We ran r2SCAN+rVV10 on LiAlSe2 in I-42d and found that its magnetization M is 0.00 μB per atom.